Computed values

crystal & symmetry & case & theory & remark & result \\
\hline
NiCu3O6 (nickel copper oxide) & Cmmm, orthorhombic & - & vdW-DF & doubtful & volume 10.8 Å³ per atom \\
InSeCl & P3m1, trigonal & - & rev-vdW-DF2 & - & volume 26.8 Å³ per atom \\
ordered Cd0.8Zn0.2Se & I-4, tetragonal & biaxial ε∥ = -3.6%, (001) plane & Stillinger-Weber (force field) & - & energy relative to the unstrained cell 21.57 meV/atom; mean in-plane stress, positive in tension -3.711 GPa \\
Hg5SnSTeSe4 & Cm, monoclinic & - & DFT-PBEsol & - & mean distance from the Hg site to its 6 nearest neighbours 2.878 Å \\